DFT results

## tetragonal LiTl₂MnF₆ (I4/mmm, #139)
r2SCAN+U results
effective density of valence states at 300 K: 1e+20 per cm³
distance to the next valence band of its spin: 0.06 eV
distance to the valence top of the other spin: 0.15 eV